Simulation summary

CoPS4 (C2/m); r²SCAN+rVV10; lowest optical phonon at the zone centre (negative if imaginary) 207.6 cm⁻¹
ordered AgAlSTe0.5Se0.5 (P1); r2SCAN meta-GGA; lowest optical phonon at the zone centre (negative if imaginary) 32.54 cm⁻¹; mean electronic relative permittivity 6.090; long-wavelength refractive index (mean over directions) 2.468
TaCr2Mn intermetallic (F-43m), under biaxial strain of +2.4% in the (111) plane; r2SCAN meta-GGA; lowest optical phonon at the zone centre (negative if imaginary) 213.4 cm⁻¹
SiBr2Cl (C2/m), P = 1.5 GPa; HSE06+D3; lowest optical phonon at the zone centre (negative if imaginary) 23.26 cm⁻¹
half-Heusler ZrRhBi; DFT (PBEsol); lowest optical phonon at the zone centre (negative if imaginary) 160.9 cm⁻¹; birefringence (extraordinary less ordinary index) 0.000
Ta2MoAu intermetallic (Fm-3m); DFT-LDA; lowest optical phonon at the zone centre (negative if imaginary) 118.4 cm⁻¹
NaRb2TlF6 (sodium rubidium thallium fluoride) (R-3), under biaxial strain of -1.5% in the (0001) plane; DFT (PBEsol); lowest optical phonon at the zone centre (negative if imaginary) -37.84 cm⁻¹; mean electronic relative permittivity 2.319; long-wavelength refractive index (mean over directions) 1.523; birefringence (extraordinary less ordinary index) -0.001
LuRu3B (Pm-3m), on the lattice of HfRu3B; SevenNet-l3i5 (machine-learned potential); lowest optical phonon at the zone centre (negative if imaginary) -45.61 cm⁻¹
Zn4SnSSe4 (R3m); DFT (PBEsol); lowest optical phonon at the zone centre (negative if imaginary) 39.28 cm⁻¹
delafossite YCuO2 (R-3m), +3% shear strain between [11-20] and [1-100]; DFT (PBEsol); lowest optical phonon at the zone centre (negative if imaginary) 121.7 cm⁻¹
Ag5Cu3 intermetallic (P4/mmm), uniaxial strain ε = -0.75% along [110]; PET-OMat-S (machine-learned potential); lowest optical phonon at the zone centre (negative if imaginary) 45.03 cm⁻¹
AgCuIn intermetallic (I4mm), under biaxial strain of -1.5% in the (100) plane; r2SCAN meta-GGA; lowest optical phonon at the zone centre (negative if imaginary) 102.7 cm⁻¹